amorphous mixed oxide of indium, gallium and zinc in the atomic proportions 2:1:3, O atom (bonded to 2 In, 1 Ga and 1 Zn; 3.31 Å from the defect) at an O vacancy holding one H (charge +1; as H on metal; the missing O was bonded to 2 In and 1 Zn; nearest metals Zn at 1.8 Å, In at 2.0 Å, In at 2.3 Å, In at 3.3 Å and Zn at 3.5 Å) by r²SCAN (remark: not checked against measurements; a learned potential made the glass; without the cell's charged background, about 0.2 eV higher per unit of positive charge; with the core hole its sign may differ) => O 1s XPS binding energy shift (initial-state approximation) referenced to the mean of all O sites in the defect-free film 0.35 eV, initial-state oxygen 1s core-electron binding energy minus that of the same atom without the defect 0.05 eV
freestanding ZrO₂ membrane with (011) faces and 8 cation layers, derived from the monoclinic P21/c polymorph, 2 O removed per 38 Å² of each surface, with 2 F added in place of each by PBEsol on r²SCAN+rVV10 geometries (remark: not checked against measurements) => E_surf (mean of both faces, relative to the crystal and free HF and H2O at 0 K) -0.5 J/m^2, formation energy relative to bulk monoclinic P21/c and gas-phase HF and H₂O at 0 K -134.6 meV per cation, reaction energy relative to the bare film per O replaced by 2 F, consuming HF and releasing H₂O (negative if favorable) -2.302 eV, abs(E_vac(top face) − E_vac(bottom face)) 0.01 eV
suspended 8-cation-layer-thick TiO₂ membrane cut parallel to the (100) plane of anatase (I41/amd), 2×1 slab, coverage of 4 H₂O per 72 Å² on each face by r²SCAN+rVV10 (remark: the same calculation in HSE06 missed its lab check; sensitive to the arrangement of H; the k-mesh can miss a band edge) => bulk-referenced ionization potential (average of the two surfaces) 6.69 eV
reaction Al(CH3CH(CH2)CH3)* + H* → Al* + CH3CH(CH3)CH3* on Al-terminated RuAl(100) by RPBE//rev-vdW-DF2 (remark: this method puts whole depositions too far uphill) => ΔE_rxn (species adsorbed separately) -0.58 eV
a-In-Ga-Zn-O (In:Ga:Zn = 3:2:1) containing an H_i defect, realization no. 1 of the 174-atom cell, electron chemical potential at the CBM, atomic reference ½H₂ by r²SCAN (remark: a learned potential made the glass; the activation energy is too high, to judge by measurements) => formation plus migration energy for long-range diffusion, from the lowest-energy site, charge state +1 0.09 eV
melt-quenched amorphous InGaZnO₄ (quench rate 270 K/ps), Zn atom (neighbours O at 1.96, 1.99, 2.01 and 2.03 Å; H at 1.79 Å; nearest metal Ga at 3.06 Å; 1.79 Å from the defect) at interstitial H (charge 0; as H on metal; nearest metals Zn at 1.8 Å, Ga at 2.3 Å, Zn at 2.4 Å, Ga at 2.5 Å and Ga at 3.3 Å) by LAK on r²SCAN geometries (remark: a learned potential made the glass; the structure isn't a minimum in HSE06; this form is never the stable one in HSE06) => s-orbital spin population in the atom's PAW sphere -0.003 electrons, np↑ − np↓ within the atomic PAW sphere 0.006 electrons, d spin density integrated over the atom's PAW sphere 0.058 electrons
decomposition of chemisorbed or physisorbed SiI₄ to surface-bound SiI₃ and I on Ni/Si-terminated NiSi(111) by RPBE//rev-vdW-DF2 (remark: not checked against measurements) => ΔE_rxn (species adsorbed separately) -1.59 eV
unsupported 10-cation-layer slab model of the rutile (P42/mnm) SnO₂ (101) surface, no adsorbates by r²SCAN+rVV10 (remark: not checked against measurements; the k-mesh can miss a band edge) => electron affinity (EA) based on the bulk conduction band edge, averaged over the top and bottom surfaces 6.02 eV
bare TiN(100), reaction PhNMe2 → C8H10N* + H* (by C-H scission, on the surface's metal atoms; PhNMe2 = N,N-dimethylaniline), 1.16 nm² cell by optB88-vdW//r²SCAN+rVV10 (remark: r2SCAN+rVV10 missed its lab check on barriers) => transition-state energy relative to the adsorbed state 1.69 eV, ETS relative to the separated reactants 0.28 eV
otherwise clean InP(001)-2×4 with mixed dimers, reaction H2(g) + CH3* → H* + CH4(g) (exchange with a surface group; the molecule's H atom bonds to the surface group's C atom, and the rest of the molecule stays on the surface) at a surface In atom, a neighbouring P bears H, 2.77 nm² cell by r²SCAN+rVV10 (remark: not checked against measurements) => adsorption energy before reaction (negative if bound) -0.05 eV, overall reaction energy, from separated reactants to separated products -0.46 eV, energy change from separated reactants to products still adsorbed on the surface -0.58 eV, desorption energy of the gaseous product 0.12 eV
reaction Ru(cod)(CO)2* → Ru(cod)(CO)* + CO* on Ru(0001), cod: 1,5-cyclooctadiene by rev-vdW-DF2 => dTS(Ru-C), breaking bond 2.83 angstrom, transition-state imaginary-mode wavenumber with immobile slab atoms, sign dropped 35 cm-1, Bader charge on the adsorbate in the transition state (net) -0.35 e, ΔE_ZPE‡ for the forward reaction -0.04 eV
clean Mo(110), HCOOH adsorbed, A = 1.12 nm² per cell by r²SCAN+rVV10 => molecular E_ads, negative for exothermic adsorption -1.94 eV
one Nb atom on a perfect, vacancy-free 1T-ZrS₂ ML sheet (freestanding), at the first-order saddle point of the penetration path by r²SCAN+rVV10 => perpendicular distance from the mid-plane of the sheet 0.17 angstrom, Bader partial charge of niobium 1.40 e, Hirshfeld spin moment of Nb 0.43 μB, total spin moment M_tot 1 μB, nearest-neighbour Nb–S distance 2.37 angstrom, nearest-neighbour Nb–Zr distance 2.81 angstrom
reaction Rh(Me-amd)(CO)2(g) → Rh(s) + CH3NCCH2(g) + HCN(g) + 2 CO(g) + 3/2 H2(g), Me-amd: N,N'-dimethylacetamidinate by CCSD(T) with measured sublimation enthalpies => reaction enthalpy ΔH at T = 298 K 3.34 eV
wurtzite AlN doped with 16.7% In on the cation sites, (0001) film, εxx = εyy = -3%, single SQS cell (Al₄₀In₈N₄₈), single ferroelectric domain by r²SCAN+rVV10 (remark: not checked against measurements) => e33 0.91 C/m2, e31 -0.77 C/m2, e15 -0.56 C/m2, effective piezoelectric stress coefficient e31,f of a clamped film -1.01 C/m2
the reaction SiBrCl2* → SiCl2* + Br* on Si/Ti-terminated C54-TiSi2(131) (axes a < b < c) by rev-vdW-DF2 (remark: this method missed its lab check) => reaction barrier measured from the adsorbed reactant 0.02 eV
bare cubic TaN(100), distorted, N atom (bonded to 2 C and Si, and to Ta of the surface) of intact adsorbed SiMe3(NMe2), coverage 0.65 per nm² by r²SCAN ΔSCF on r²SCAN+rVV10 geometries (remark: its lab check passed, but had no case like this; the thin slab distorts; the surface is metastable, as it has a lower form; the slab is probably too thin, so it may be 0.4 eV off; at best metastable, as a reacted form is lower) => N 1s CLS in the initial-state approximation, relative to the substrate peak 0.75 eV
near-interface Si dangling bond (back bonds: 2 Si, 1 O) in HfO₂ on Si(001), 0.6 Å into the Si from interface 2, the lower (001) face of Si against HfO2, total charge 0, reaction: Si-H + H′2 → Si-H′ + HH′ by HSE06 (remark: one path at one site in one model; the reactants have a lower arrangement; this method missed its lab check) => forward reaction barrier 1.69 eV
van der Waals heterostructure of monolayer PtSe₂ on polar monolayer Ga₂Se₃ (α-In₂Se₃ structure), 1x1 on 1x1, misfit strain in the polar layer, its P away from PtSe₂, 6-coordinate side at the interface by HSE06-D3(BJ) on r²SCAN+rVV10 geometries (remark: not checked against measurements) => vacuum-to-vacuum electrostatic potential step (top minus bottom) -1.498 V
thermal ALD of IrAl on Al/Ir-terminated IrAl(110) using Ir(CH₂CHCH₂)(CO)₃, Al(CH₃)₂Cl and H₂ in sequence, doses: 10 Pa for 2 s then 100 Pa for 10 s then 100 Pa for 10 s, with 5 s purges by a mean-field microkinetic model on r²SCAN+rVV10//rev-vdW-DF2 (worse than guessing on published processes) (remark: this model missed its lab check; growth from the precursor alone may be false; the model has no sink for the precursor's carbon, so any that stays limits growth; no sign that the precursor is stable) => ALD window upper limit (scan range 50–400 °C) 400 °C
Ca-substituted wurtzite GaN, 12.5% on cation sites, with 4.17% of N sites vacant to compensate, stress-free, Ga₄₂Ca₆N₄₆ SQS supercell, one configuration, monodomain by r²SCAN+rVV10 (remark: not checked against measurements; the gap is narrow, which makes responses unsure) => e33 1.32 C/m2, e31 -0.32 C/m2, e15 -0.36 C/m2, effective piezoelectric stress coefficient e31,f of a clamped film -0.75 C/m2
the gas-phase dissociative ionization e⁻ + GeFBr → GeBr⁺ + F + 2 e⁻ by CCSD(T)//ωB97X-D3(BJ) (remark: not checked against measurements) => minimum energy thermochemically required for the reaction at 0 K 12.68 eV
stepped 4H-SiC(0001̄) (bilayer steps, H-covered), cell's unreacted C-H bonds (36, held in place) around the step SiH2(g) + H* → SiH3* (at a surface Si atom at a step's edge; with very narrow terraces), in-plane cell area of 2.6 nm² by PBEsol Born charges (remark: not checked against measurements; rough, from few k-points) => summed IR stretch intensity (before the step, E ⊥ surface) 14 km/mol
a-SiO₂ (4.1 OH/nm²), reaction O-H* + Hf(MeCp)2Me(OMe) → O-Hf(MeCp)2Me* + MeOH (Hf(MeCp)2Me(OMe) = methoxo(methyl)bis(methylcyclopentadienyl)hafnium) at a full inhibitor layer of butylphosphonic acid (bound by BuPO3H2 + OH* → PC4H10O3* + H2O; 3.4 per nm²), less one molecule per cell,, A = 1.45 nm² per cell by ωB97M-V//r²SCAN+rVV10 (remark: not checked against measurements; a spectator ligand has slipped on or left its metal; one patch of a glass that a learned potential made; the separated products may be too high; the slab has a lower form) => energy of the separated products relative to the separated reactants 0.60 eV
Ni2Si (space group Pnma), free-standing 0.64 nm diameter [001] nanowire, 21 atoms per repeat, as Ni14Si7, 300 K, current along the wire by RPBE on rescaled r²SCAN geometries (remark: not checked against measurements; very sensitive to the Fermi level) => G_ball 2.08 G₀, ballistic conductance per unit area 0.486 ×10¹⁵ S/m², ratio of ballistic conductance per cross-sectional area to that of the bulk 0.824, ratio of electrical conductivity to that of the bulk for a common constant relaxation time 0.513
clean (0001) facet of α-Al₂O₃, reaction Al(OCH3)2* + CH3OH(g) → Al(OCH3)3* + H* (on O) at a top Al atom (originally bonded to 3 O), surface area of 1.37 nm² per cell by r²SCAN+rVV10 (remark: not checked against measurements) => reaction energy of the ligand's uptake -2.44 eV
amorphous Ga-Zn oxide (Ga:Zn = 1:2), O atom (bonded to 3 Zn at 1.81 to 1.89 Å), defect-free, quenched sample 1 by LAK on r²SCAN geometries (remark: such values missed their lab check; a learned potential made the glass) => ¹⁷O C_Q 2.55 MHz
InGaZnO₄ (R3m) containing 3.1×10²¹ cm⁻³ of Si_Zn defects (25% of Zn sites), layered Ga/Zn ordering, periodically repeated neutral impurities, r2SCAN lattice of the pure host crystal, spin-orbit coupling not included by TASK on r²SCAN geometries (remark: the same calculation in HSE06 missed its lab check) => c-axis electron conductivity mass of the pristine host under equivalent rigid-band n-type doping 1.10 m0, conductivity effective mass perpendicular to c (pristine host, rigid-band model, same electron density) 0.684 m0
Ga₀.₆₇Sc₀.₃₃N (wurtzite, bulk), ordered alloy with zigzag chains of the rarer cation, stress-free by HSE06 on r²SCAN+rVV10 geometries (remark: not checked against measurements) => computed Eg 4.3 eV
SH on N's site in free-standing monolayer h-BN by HSE06 (remark: not checked against measurements) => formation energy when neutral (from α-S, H2 gas and N2 gas) 3.28 eV
amorphous mixed oxide of indium, gallium and zinc in the atomic proportions 1:3:6, O atom (bonded to 1 Ga and 2 Zn at 1.84 to 1.89 Å), defect-free quenched configuration #3 by LAK on r²SCAN geometries (remark: such values missed their lab check; a learned potential made the glass) => ¹⁷O C_Q 5.22 MHz
single Mg interstitial in densified amorphous SiO₂, +1 charge state, Fermi level at the middle of the gap, averaged over supercells using the most stable site in each by r²SCAN+rVV10 on r²SCAN geometries (remark: not checked against measurements; the glass is a bond-switching model; charge or spin leaves the guest in some cells) => solution energy referenced to bulk Mg 0.37 eV, incorporation energy relative to an isolated Mg atom -1.45 eV